First-principles data

Q: What does r2SCAN+rVV10 give for the (11-20) surface plane of rhombohedral NbSiC2 in R3m, rhombohedral (d_slab = 6.4 Å)?
A: The valence band maximum below the vacuum level is 4.23 eV.